one F atom replacing one O atom in a-InGaZnO4 cooled at a rate of 270 K ps⁻¹ (at an O site originally bonded to Ga at 1.90 Å, Ga at 2.04 Å, In at 2.12 Å, In at 2.30 Å, Fermi level at the conduction band minimum, against ½F2 and ½O2) was studied in DFT-r2SCAN (remark: a learned potential made the glass; not checked against measurements; one site in one model), where its formation energy of the defect in the +1 charge state equals -1.00 eV.